At the r²SCAN+rVV10 level, bcc Li(100) on top of α-Mg3Sb2(10-11) (remark: this method failed a lab check: work of separation) shows a work of separation of 1.04 J/m^2. According to r²SCAN+rVV10, monoclinic LuNbO4(110) on top of tetragonal SrO2(001) has a work of separation of 0.896 J/m^2, a minimum atom–atom distance between film and substrate of 2.13 Å and an interface dipole (ID) of -0.0374 eV. At the r²SCAN+rVV10 with HSE06 band edges level, R-3m NaScO2(10-14) on I4/mmm Ca4P2O(001) shows a valence band offset of the film with respect to the substrate of -2.93 eV and a conduction band offset of the film with respect to the substrate of 0.817 eV. According to r2SCAN, V3Cr (space group R-3m) has a volume per atom of 13.1 Å³/atom. According to r²SCAN+rVV10, Fm-3m Pt(100) on Pmc21 AlGaN2(010) [wurtzite (10-10)] has a minimum atom–atom distance between film and substrate of 2.06 Å and an interface dipole (ID) of 0.753 eV. At the r²SCAN+rVV10 level, Pnma YAlO3(100) on Pca21 HfO2(110) shows a work of separation of 2.41 J/m^2, a minimum atom–atom distance between film and substrate of 2.06 Å and an interface dipole (ID) of 0.283 eV. According to r²SCAN+rVV10, hexagonal Sr(10-11) on top of cubic Mo3Ge(110) has a work of separation of 2.36 J/m^2, a minimum atom–atom distance between film and substrate of 3.21 Å and a CPD of -1.37 eV. At the r2SCAN level, zirconium titanium copper oxide (Zr2Ti2Cu2O) (space group I4/mmm) shows a shear modulus of 48 GPa and a Young modulus of 130 GPa. At the r²SCAN+rVV10 level, hexagonal ScB2(10-11) on top of cubic CaS(100) (remark: this method failed a lab check: work of separation) shows a work of separation of 0.843 J/m^2. At the r²SCAN+rVV10 level, bcc Cr(110) on top of cubic C(110) (remark: this method failed a lab check: work of separation) shows a work of separation of 6.12 J/m^2. According to r²SCAN+rVV10, cubic KBr(110) on top of rhombohedral KNdTe2(10-14), fit 2 has a work of separation of 0.340 J/m^2, a minimum atom–atom distance between film and substrate of 3.13 Å and an interface dipole (ID) of -0.818 eV. According to r²SCAN+rVV10, HfO2(010) [Pbca] on top of rhombohedral ZnPdF6(01-12) has a work of separation of 1.54 J/m^2, a minimum atom–atom distance between film and substrate of 1.93 Å and an interface dipole (ID) of -1.17 eV. According to r2SCAN, the Ti-Co compound Ti2Co (space group I4/mcm) (partner: MgO(001)) has an adhesion energy per unit area on MgO(001) from r2SCAN DFT of 1.46 J/m^2 and a r2SCAN ratio of work of adhesion on MgO(001) to work of cohesion of 0.30. According to r2SCAN, Fe6Si2H (space group Fm-3m) has a ρ_calc of 6.81 g cm⁻³, an energy above the lowest-energy combination of other phases of 46 meV atom⁻¹, a cohesive energy of the solid of 4.55 eV/atom and a total DOS at the Fermi energy of 0.47 per eV per atom. According to r²SCAN+rVV10, cubic ZnSe2(110) on top of hexagonal MoTe2(0001) has a work of separation of 0.313 J/m^2, a minimum atom–atom distance between film and substrate of 3.03 Å and an interface dipole (ID) of 0.337 eV. At the r²SCAN+rVV10 with HSE06 band edges level, a film of Co(0001) on Pb-terminated PbTiO3(100) shows an n-type barrier height of 1.02 eV.